Calculated properties

compound & system & method & remark & rms width of the whole ESR spectrum from In, Ga and H hyperfine coupling [mT] & standard deviation of the complete electron paramagnetic resonance line shape from hyperfine coupling to all indium, gallium and hydrogen nuclei but the single largest contributor [mT] & spin participation ratio (as a fraction of a cell of about 170 atoms) \\
\hline
InGaZnO$_{4}$ (amorphous) & O vacancy (charge +1; the missing O was bonded to 2 Ga and 1 Zn; nearest metals Ga at 1.7 Å, Ga at 1.8 Å, Zn at 2.0 Å, In at 3.7 Å and Zn at 3.8 Å) & LAK on r²SCAN geometries & not checked against measurements; a learned potential made the glass; this form is never the stable one in HSE06 & 58.7 & 38.9 & 0.053 \\